Computed values

HSE06 gives TaPt₆Pb in No. 38 (remark: doubtful: it includes the strain energy of another functional's geometry) a total-energy difference E − E(ordered P4/mmm) of 20.64 meV/atom.
BEEF-vdW gives TiPt₉Cu₂ in No. 139 (I4/mmm-type order, 67% pairs of dissimilar atoms) (remark: doubtful: it includes the strain energy of another functional's geometry) a total-energy difference E − E(ordered P4/mmm) of 13.01 meV/atom.
PET-MAD-S 1.6 (machine-learned potential) gives LaAg₂AlPb in No. 107 (I4mm-type order, 100% pairs of dissimilar atoms) a total-energy difference E − E(ordered P4/mmm) of -15.94 meV/atom.
B1WC gives Pb₄SSeTe₂ in No. 139 (remark: doubtful: it includes the strain energy of another functional's geometry) a total-energy difference E − E(ordered P4/mmm) of -20.17 meV/atom.
r²SCAN predicts that KAcCl₄ in No. 166 has a total-energy difference E − E(ordered P4/mmm) of 23.25 meV/atom.
LDA predicts that HfPd₆Al in No. 38 (remark: doubtful: it includes the strain energy of another functional's geometry) has a total-energy difference E − E(ordered P4/mmm) of 10.44 meV/atom.
OFR2 predicts that InGaAs₂ in No. 227 (remark: doubtful: it includes the strain energy of another functional's geometry) has a total-energy difference E − E(ordered P4/mmm) of -30.34 meV/atom.
vdW-DF-C09 gives Hf3Ru2Ni in I4/mmm (I4/mmm order with 56% unlike pairs) (remark: doubtful: it includes the strain energy of another functional's geometry) a total-energy difference E − E(ordered P4/mmm) of 8.204 meV/atom.